Computed values

tetragonal TaK2Cl6 (No. 139) by r²SCAN+rVV10 -> first-neighbor distance r(Ta–Cl) 2.36 Å, first-neighbor distance r(K–Cl) 3.43 Å
tetragonal AlGaSb2 (No. 115) by r²SCAN+rVV10 -> first-neighbor distance r(Ga–Sb) 2.65 Å, first-neighbor distance r(Al–Sb) 2.66 Å
monoclinic AcBa2SbO6 (No. 12) by r2SCAN -> first-neighbor distance r(Sb–O) 2.00 Å, first-neighbor distance r(Ac–O) 2.44 Å, first-neighbor distance r(Ba–O) 2.73 Å
monoclinic MoCs3Se3 (No. 12) by r²SCAN+rVV10 -> distance between nearest molybdenum atoms 2.26 Å, first-neighbor distance r(Mo–Se) 2.44 Å, first-neighbor distance r(Cs–Se) 3.44 Å